First-principles data

the gas-phase dissociative electron attachment e⁻ + V(vinyl)4 → V(vinyl)3 + C2H3⁻ was studied in B2GP-PLYP-D3(BJ)//ωB97X-D3(BJ) (remark: not checked against measurements), where its thermodynamic threshold (T = 0 K) equals 1.87 eV.